Computed values

Calculations on Mo_4 supported on adsorbate-free hexagonal-phase La₂O₃(0001) (most stable structure located, not reacted with the substrate) with r2SCAN+rVV10 (remark: this method missed its lab check; a much lower form may have been missed; the flat form isn't level) yield an island binding energy per atom with respect to well-separated adatoms (> 0 if bound) of 2.39 eV, a single-atom removal energy, referenced to an isolated adatom on the surface of 3.14 eV, an energy per atom above the bulk-metal reference of 2.79 eV, a cluster binding energy per atom with respect to atoms in vacuum (> 0 if bound) of 3.20 eV and an E_2 + E_2 − EN (adsorbed clusters, N the total number of atoms) of 3.00 eV.